DD-RSH-CAM predicts that Na3Ca3P2Sb [P-62m, no. 189] has a theoretical band gap of 1.4 eV. PBEsol gives Y2SbTe [P4/mmm] (on the lattice of In2SbTe) a theoretical band gap of 0.0 eV. HSE06 predicts that Y3PdAg2 [P4/mmm, no. 123] (under 0.5 GPa pressure) has a theoretical band gap of 0.0 eV. LDA predicts that CsPdO6Br [P312, no. 149] has a theoretical band gap of 1.5 eV. PBEsol predicts that LaGaOSe2 [Pca21] has a theoretical band gap of 1.4 eV. r2SCAN+rVV10 predicts that rhombohedral BiFeO3 [R3c] (-2% biaxial strain in the (10-10) plane) has a theoretical band gap of 1.8 eV. HSE06 gives YbNi2Si2 [I4/mmm, no. 139] (+1.5% isotropic strain within the (100) plane) a theoretical band gap of 0.0 eV. HSE06 predicts that Mg4ZnSe5 [R3m] has a theoretical band gap of 3.0 eV. HSE06 predicts that ZrGe5N8 [R-3m, no. 166] has a theoretical band gap of 2.1 eV. evGW0@r2SCAN gives Cs2KIn2I5 [C2/m, no. 12] a theoretical band gap of 3.9 eV. In experiments on Mg0.5Zn0.5O (alloy), the band gap is 4.5 eV (film, metastable solid solution). HSE06 predicts that MgZnO2 [P-4m2] (-1.5% biaxial strain in the (001) plane) has a theoretical band gap of 3.4 eV. optB88-vdW gives Ti4VC4 [I4/m] a theoretical band gap of 0.0 eV. DD-RSH-CAM gives delafossite cuprous aluminate [R-3m, no. 166] a theoretical band gap of 4.2 eV. HSE06 predicts that Ba4SrO5 [I4/m] has a theoretical band gap of 3.5 eV. HSE06 predicts that HfZr3O8 [P2/m] has a theoretical band gap of 5.3 eV. Experiment gives unstrained WS2 (P63/mmc) a band gap of 1.35 eV (indirect). r2SCAN+D3(BJ) predicts that 2H-tungsten disulfide (-3% [1-100] uniaxial strain) has a theoretical band gap of 1.2 eV. HSE06 predicts that Sc2SnS [R-3m, no. 166] has a theoretical band gap of 0.0 eV. DD-RSH-CAM predicts that scandium tantalate [I-4m2, no. 119] (-1.5% [001] uniaxial strain) has a theoretical band gap of 5.1 eV. CAM-B3LYP predicts that Li3TaS4 [P-43m, no. 215] has a theoretical band gap of 7.0 eV. HSEsol gives BaPd2Sn2 [C2/m] a theoretical band gap of 0.0 eV. LDA predicts that HfTi2Te6 [P-31m, no. 162] (-2% isotropic strain within the (0001) plane) has a theoretical band gap of 0.0 eV. PBEsol gives Y2RuNi3 [R-3m, no. 166] a theoretical band gap of 0.0 eV. LDA gives Zr3SeTe5 [P3m1] (-0.8% biaxial strain in the (0001) plane) a theoretical band gap of 0.0 eV. evGW0@r2SCAN gives ordered CaHg0.5Zn0.5Se2 [R3m, no. 160] a theoretical band gap of 1.6 eV.